DFT results

Compound; Symmetry; Case; Method; Remark; Result
NaK₂SbS₂Se₂; Fmm2, No. 42; -; HSE12s; doubtful: it includes the strain energy of another functional's geometry; energy of mixing from Na3SbS2Se2 and K3SbS2Se2 in the Fmm2 structure 0.035 meV/atom
Li6PO5I; F-43m; -; SOGGA; -; "shear modulus (Hill average) 36.77 GPa; Young's modulus (Hill average) 92.04 GPa; elastic constant C11 106.5 GPa; elastic constant C12 39.37 GPa; elastic constant C44 39.06 GPa"
orthorhombic silver aluminate; -; +3.6% [001]/[010] shear strain; LDA; -; calculated smallest direct gap 1.065 eV
NiCaBa; P2₁/m, No. 11; -; r2SCAN+rVV10; -; volume 34.4 Å³ per atom
AgMgRbTe₂; I4̄m2, No. 119; -; PET-OMat-S (machine-learned potential); -; bulk modulus 19 GPa
Hg₂CdMgSe₄; I4̄2m, No. 121; -1.6% strain applied along the [100] axis; PET-OMAD-S+D3(BJ) (machine-learned potential); -; volume 27.0 Å³ per atom
double perovskite MgBa₂TeO₆; -; -; PBEsol; -; "longitudinal speed of sound in a polycrystal 5.963 km/s; transverse speed of sound in a polycrystal 3.502 km/s; elastic Debye temperature 487.8 K"
cubic perovskite barium metasilicate; -; -; HSE06; without LO-TO splitting; highest zone-center phonon 543 cm⁻¹
PdAuLaGe₂; I4̄m2, No. 119; -; MACE-MPA-0 (machine-learned potential); without LO-TO splitting; highest zone-center phonon 209 cm⁻¹
TlCu3O2; P2; -; HSE12; -; calculated smallest direct gap 1.019 eV
ordered K₀.₅Li₂.₅Bi; P3m1, No. 156; -; HSE06; -; "density 3.917 g/cm³; mean distance to the nearest neighbour 2.838 Å; lattice constant a 4.825 Å; lattice constant c 10.34 Å; mean distance from the K site to its 11 nearest neighbours 3.724 Å"
SnZn; Pm3̄m, No. 221; -; r2SCAN+SOC; -; volume 21.3 Å³ per atom
Pb4SSe2Te; R3m; +1.5% biaxial strain in the (11-20) plane; r2SCANh; -; calculated band gap 1.14 eV
ScAl2N3; I-4m2; -; BEEF-vdW; without LO-TO splitting; highest zone-center phonon 736 cm⁻¹
BeMg₃Te₄; P4̄3m, No. 215; -; r2SCANh; -; volume 30.5 Å³ per atom
Be₄Te₃O; Amm2, No. 38; -; PBEsol; -; volume 18.5 Å³ per atom